Computed values

Crystal & Symmetry & Case & Functional & Calculated band-gap energy [eV] & expt. \\
\hline
K2PtCl6-type WRb$_{2}$Cl$_{6}$ & - & -2% biaxial strain in the (111) plane & optB86b-vdW & 0.00 & - \\
Zr2S3Se & - & sheet & GGA-PBE & 0.82 & - \\
TiSiC2 & Cm & at 6 GPa & TPSS & 0.94 & - \\
monoclinic Si$_{2}$CO$_{6}$ & C2 & at 4 GPa & HSE06@PBE & 8.68 & - \\
Y3Hf3CoHg2 & Amm2 & -2.4% uniaxial strain along [010] & r²SCAN & 0.00 & - \\
rhombohedral PtNi & R-3m & - & MS2 & 0.00 & Pt0.5Ni0.5 (alloy, disordered fcc, Fm-3m): band gap 0 eV (a metal, no gap) \\
monoclinic ZrHfO$_{4}$ & C2/m & - & GGA-PBE & 4.17 & - \\
rhombohedral KAsF$_{6}$ & - & +3% uniaxial strain along [11-20] & HSE06@PBE & 7.27 & - \\
1T-PtS$_{2}$ & - & -2.4% biaxial strain in the (0001) plane & GFN1-xTB (tight binding) & 0.00 & unstrained PtS2 (P-3m1): band gap 0.95 eV \\
GaAlN2 & P3m1 & P3m1 order with 50% unlike pairs & PBE0@PBE & 4.66 & - \\
CdZnS2 & P3m1 & - & WC & 1.29 & - \\
Ba2SrTi3O9 & Pm & - & rVV10+U & 2.57 & - \\
Mo$_{2}$S$_{3}$Se & - & two-dimensional crystal & HSEsol & 2.22 & - \\
TiTa2NbC4 & R3m & +1% biaxial strain in the (0001) plane & GGA-PBEsol & 0.00 & - \\
tetragonal Sr$_{2}$LiRbCl$_{6}$ & P4/mmm & at 3 GPa & HSE06 & 5.33 & - \\
trigonal Pt$_{2}$SnS$_{3}$Se$_{3}$ & P3m1 & - & r²SCAN & 0.43 & - \\
orthorhombic SnZrO$_{4}$ & Cmmm & - & HSE06 & 3.58 & - \\
MoCr3O8 & P2/m & -0.8% uniaxial strain along [001] & GGA-PBEsol & 0.00 & - \\
tetragonal SnRuSr$_{2}$O$_{6}$ & I4/m & +4.5% uniaxial strain along [110] & GGA-PBEsol & 0.00 & - \\
A-type La$_{2}$O$_{3}$ & - & +1.5% biaxial strain in the (0001) plane & HSE06@PBE & 5.55 & unstrained La2O3 (P-3m1): band gap 6.0 eV (indirect, approximate) \\
cubic perovskite HfSrO$_{3}$ & - & +1.6% uniaxial strain along [110], other dimensions held & GGA-PBEsol & 3.66 & unstrained HfSrO3 (cubic perovskite, Pm-3m): band gap 6.1 eV \\
wurtzite BP & - & - & r²SCAN & 1.20 & BP (F-43m): band gap 2.1 eV (indirect) \\
Bi2WO6 & Cmce & - & GGA-PBE & 0.69 & - \\
tetragonal NbTaNa$_{2}$O$_{6}$ & P4/mmm & - & LAK & 2.35 & - \\